We ran r2SCAN+D4 on SiTeS (space group P21/c) and found that its shear modulus is 11 GPa and its Young's modulus is 26 GPa.